{"formula": "BeHg3S4", "sg": "#215", "xc": "PET-MAD-S 1.6 (machine-learned potential)", "polycrystalline longitudinal elastic wave velocity vl [km/s]": 3.737, "polycrystalline transverse sound velocity [km/s]": 1.848, "Debye temperature (elastic) [K]": 218.6}
{"formula": "Cr5Pt", "sg": "#65", "xc": "GGA-PBEsol", "remark": "doubtful", "polycrystalline longitudinal elastic wave velocity vl [km/s]": 5.753, "polycrystalline transverse sound velocity [km/s]": 3.151, "Debye temperature (elastic) [K]": 453.8}